r2SCAN+rVV10 predicts that a free-standing (100) film of 8 cation layers cut from polar orthorhombic (Pca21) Hf0.5Zr0.5O2 (polar axis c, Hf and Zr in alternate planes, in-plane lattice relaxed, with areas as cut, bare, faces named by its polarization as cut) (remark: not checked against measurements) has a ΔE_bulk of the parent phase relative to the m-phase (P21/c) of 38.7 meV per cation.
ωB97M-V//ωB97X-D3(BJ) gives the electron-attachment-induced fragmentation of vapor-phase AlBrI2 into AlBrI⁻ and neutral I (remark: not checked against measurements) a thermochemical reaction threshold ΔE(0 K) of 0.66 eV.
ωB97X-D3(BJ) predicts that gaseous Ni(CO)2(PF3)⁻ (doublet, anion of: dicarbonyl(trifluorophosphine)nickel) has a zero-point energy correction of 0.696 eV.
B2GP-PLYP-D3(BJ)//ωB97X-D3(BJ) predicts that the polar dissociation of an isolated GaOF molecule to GaO⁺ and F⁻ by electron impact (remark: not checked against measurements) has a thermochemical reaction threshold ΔE(0 K) of 11.36 eV.
harmonic transition-state theory on RPBE//rev-vdW-DF2 predicts that Al(CH2CHCH2)I2* dissociation into AlI2* and CH2CHCH2* on the Al/Co-terminated CoAl(110) surface (remark: an adsorbate has partly split; close to its periodic image, so may depend on the cell's size; only an estimate, as no saddle converged) has a log10 kf(200 °C) in s⁻¹ of 8.2, a log10 kf(300 °C) in s⁻¹ of 9.1 and a log10 kf(400 °C) in s⁻¹ of 9.8.
a mean-field microkinetic model on RPBE//rev-vdW-DF2 (worse than guessing on published processes) predicts that thermal ALD Ru on Ru(10-15) (precursor Ru(C6H6)(CHD), reactant NH3) (doses: 10 Pa for 2 s then 100 Pa for 10 s, with 5 s purges, chd: 1,3-cyclohexadiene) (remark: this model missed its lab check; every site acts as a step edge in the model; the precursor already loosens a ligand as it lands; the model has no sink for the precursor's carbon, so any that stays limits growth; no growth of Ru, with solid C favoured; that may be false, as this functional puts deposition too far uphill) has a net Ru gain per ALD cycle at a substrate temperature of 100 °C of 0.0099 atoms/nm².
r2SCAN+rVV10 + transition-state theory with a kT/h prefactor predicts that regular Ge–Ge bond near the Ge(001)/GeO2 interface (1.1 Å into the Ge from interface 1, total charge 0, reaction: among the atoms of Ge-Ge + NH3, a step that breaks Ge-Ge, Ge-Ge, Ge-N and N-H and forms Ge-H, Ge-N and Ge-H) (remark: one path at one site in one model; a more direct path may be much lower; not checked against measurements) has a log10 of the ZPE-corrected forward rate constant in s⁻¹ at 125 °C of -23.8, a log10 of the ZPE-corrected forward rate constant in s⁻¹ at 400 °C of -8.6, a log10 of the backward rate constant in s⁻¹, including ZPE correction, at 125 °C of 6.9 and a log10 of the backward rate constant in s⁻¹, including ZPE correction, at 400 °C of 9.6.
r2SCAN+rVV10 predicts that zinc- and hafnium-codoped wurtzite AlN, with 16.7% and 16.7% of cation sites occupied, respectively ((0001)-oriented film at +3% biaxial strain, single Al32Zn8Hf8N48 special quasirandom structure) (remark: not checked against measurements) has a unit-cell parameter a of 3.310 Å and a lattice parameter c of 4.899 Å.
rev-vdW-DF2 gives solid C8H24GeN4O4 (SMILES CN(C)[O][Ge]([O]N(C)C)([O]N(C)C)[O]N(C)C) (molecular crystal, space group P-1, 2 formula units per primitive cell) (remark: this method missed its lab check on differences between like compounds; this functional's sublimation energies depend on the pseudopotentials) a static sublimation energy without vibrational contributions of 112.0 kJ/mol, a ΔH_subl at 298 K (est., static energy less 2RT) of 107.0 kJ/mol, a ΔE (crystal → unrelaxed gas-phase molecules) of 125.4 kJ/mol and an energy change upon gas-phase geometry optimization of a molecule extracted from the crystal of -13.4 kJ/mol.
r2SCAN+rVV10//rev-vdW-DF2 predicts that the reaction Al(CH3CH(CH2)CH3)3* → Al(CH3CH(CH2)CH3)2* + CH3CH(CH2)CH3* on Al-terminated RuAl(100) (remark: this method puts whole depositions too far uphill) has a reaction energy for separately adsorbed reactants and products of 0.11 eV.
r2SCAN+rVV10 gives dichlorobis(cyclopentadienyl)hafnium adsorbed on a full inhibitor layer of bis(dimethylamino)dimethylsilane (bound by SiMe2(NMe2)2 + H* → SiC4H12N* + C2H7N; 2.1 per nm²) on amorphous SiO2 with 4.1 OH/nm² (simulation cell cross-section 1.45 nm²) (remark: not checked against measurements; one patch of a glass that a learned potential made; the slab has a lower form) an adsorption energy of the intact molecule, negative when bound of -0.86 eV.
ωB97M-V/SMD//B3LYP-D4 with no outer waters predicts that the [Fe(CN)5(H2O)]³⁻ trianion in the aqueous phase (octahedral, singlet, ligand bound by 5 C; ligand, in any protonation state: cyanide) (remark: a species may have a lower form) has an IAO net charge q(Fe) of 0.66 e, a mean q_IAO per CN ligand of -0.76 e, an IAO charge on the water ligand of 0.12 e and a highest IAO charge on any H atom of 0.422 e.